First-principles data

With r²SCAN, we obtain for Nb5AlAs2 (space group I4/mcm) a mean net atomic charge of Nb from Bader analysis of 0.59 e, a mean net atomic charge of Al from Bader analysis of -0.22 e and a mean net atomic charge of As from Bader analysis of -1.36 e.
Calculations on Sr₂Ir₃AgSb₄ (space group P4̄m2) with r²SCAN yield an enthalpy of formation of -0.5 eV atom⁻¹.
With r²SCAN, we obtain for Ta₄Ga₂C (space group Pbam) a C11 of 337 GPa, a C12 of 152 GPa, a C13 of 133 GPa, a C22 of 342 GPa, a C23 of 106 GPa and a C33 of 348 GPa.
With r²SCAN, we obtain for ScMgZn₁₇ (space group R3m) a magnitude of the Mg quadrupole coupling constant of 3.63 MHz and a position of the highest-frequency peak in the magnesium NQR spectrum of 1.09 MHz.
With r²SCAN, we obtain for Zr4NbRu5 (space group P4/mmm) a saturation magnetic polarisation J_s of 0.013 T and a spin polarization at E_F of 18 %.
With r²SCAN+rVV10, we obtain for KPdPSe₄ (space group I4/mcm) a mean net atomic charge of K from Bader analysis of 0.82 e, a mean net atomic charge of Pd from Bader analysis of 0.20 e, a mean net atomic charge of P from Bader analysis of 0.51 e and a mean net atomic charge of Se from Bader analysis of -0.38 e.
With r²SCAN+U, we obtain for Sr₄LaFe₄CrO₁₅ (space group Cm) a V/N of 12 A^3/atom.
With r²SCAN, we obtain for Hf2RhPd5 (space group Pbam) a Hf 5d projected DOS at the Fermi level (states/eV per Hf atom) of 0.19, a Rh 4d projected DOS at the Fermi level (states/eV per Rh atom) of 0.90 and a Pd 4d projected DOS at the Fermi level (states/eV per Pd atom) of 0.30.
Calculations on NaCd₂MnBr₈ (space group P2/m) with r²SCAN+U+rVV10 yield a minimum Mn–Br interatomic distance of 2.49 angstrom, a minimum Cd–Br interatomic distance of 2.71 angstrom and a minimum Na–Br interatomic distance of 2.83 angstrom.
With r²SCAN, we obtain for Ti2IrIn (space group P4/mmm) a mean local plus induced spin moment per Ti atom of 0.67 μB.
Calculations on Fr₂Be₃S₄ (space group Ibam) with HSE yield a theoretical minimum direct band gap of 3.99 eV, a theoretical band gap in the presence of spin-orbit coupling of 3.82 eV and a theoretical minimum vertical band gap in the presence of SOC of 3.99 eV.
Calculations on PaCoP (space group P3̄m1) with r²SCAN yield a mean net atomic charge of Pa from Bader analysis of 1.68 e, a mean net atomic charge of Co from Bader analysis of -0.50 e and a mean net atomic charge of P from Bader analysis of -1.18 e.